{"compound": "orthorhombic CaCo2SiSb", "space_group": "Fmm2", "method": "PBEsol+DMFT", "largest long-lived d-shell local moment in the paramagnetic state [Bohr magnetons]": 0.198, "instantaneous d-shell moment (maximum over sites) [Bohr magnetons]": 1.371, "mass enhancement m*/m": 1.380}
{"compound": "cubic Ti6AlGaC2", "space_group": "Fm-3m", "method": "PBEsol+DMFT", "largest long-lived d-shell local moment in the paramagnetic state [Bohr magnetons]": 0.107, "instantaneous d-shell moment (maximum over sites) [Bohr magnetons]": 1.600, "mass enhancement m*/m": 1.191}
{"compound": "trigonal TiSnSe4", "space_group": "P-3m1", "method": "PBEsol+DMFT", "largest long-lived d-shell local moment in the paramagnetic state [Bohr magnetons]": 0.023, "instantaneous d-shell moment (maximum over sites) [Bohr magnetons]": 1.444}
{"compound": "rhombohedral KRhO2", "space_group": "R-3m", "method": "PBEsol+DMFT", "largest long-lived d-shell local moment in the paramagnetic state [Bohr magnetons]": 0.000, "instantaneous d-shell moment (maximum over sites) [Bohr magnetons]": 1.012}
{"compound": "rhombohedral LaFeAl4Ge2", "space_group": "R-3m", "method": "PBEsol+DMFT", "largest long-lived d-shell local moment in the paramagnetic state [Bohr magnetons]": 0.913, "instantaneous d-shell moment (maximum over sites) [Bohr magnetons]": 1.792, "mass enhancement m*/m": 1.959}
{"compound": "tetragonal Hf3Pd", "space_group": "P4/mmm", "method": "PBEsol+DMFT", "largest long-lived d-shell local moment in the paramagnetic state [Bohr magnetons]": 0.004, "instantaneous d-shell moment (maximum over sites) [Bohr magnetons]": 0.793, "mass enhancement m*/m": 1.004}
{"compound": "tetragonal Co2Ni2GePb", "space_group": "P4mm", "method": "PBEsol+DMFT", "largest long-lived d-shell local moment in the paramagnetic state [Bohr magnetons]": 0.641, "instantaneous d-shell moment (maximum over sites) [Bohr magnetons]": 1.498, "mass enhancement m*/m": 1.796}
{"compound": "Ag2RuBr6", "space_group": "R-3", "method": "PBEsol+DMFT", "largest long-lived d-shell local moment in the paramagnetic state [Bohr magnetons]": 1.598, "instantaneous d-shell moment (maximum over sites) [Bohr magnetons]": 2.049}
{"compound": "Y2Mn2FeCoGe4", "space_group": "C222", "method": "PBEsol+DMFT", "largest long-lived d-shell local moment in the paramagnetic state [Bohr magnetons]": 2.996, "instantaneous d-shell moment (maximum over sites) [Bohr magnetons]": 3.277}
{"compound": "B1 chromium monocarbide", "method": "PBEsol+DMFT", "largest long-lived d-shell local moment in the paramagnetic state [Bohr magnetons]": 0.724, "instantaneous d-shell moment (maximum over sites) [Bohr magnetons]": 2.027, "mass enhancement m*/m": 1.757}
{"compound": "tetragonal Ta3NbW2Zn2", "space_group": "I4mm", "method": "PBEsol+DMFT", "largest long-lived d-shell local moment in the paramagnetic state [Bohr magnetons]": 0.000, "instantaneous d-shell moment (maximum over sites) [Bohr magnetons]": 1.744, "mass enhancement m*/m": 1.018}
{"compound": "tetragonal BaRh2GaAs", "space_group": "I4mm", "system": "ε_biax = +1% in the (100) plane", "method": "PBEsol+DMFT", "largest long-lived d-shell local moment in the paramagnetic state [Bohr magnetons]": 0.047, "instantaneous d-shell moment (maximum over sites) [Bohr magnetons]": 1.175, "mass enhancement m*/m": 1.068}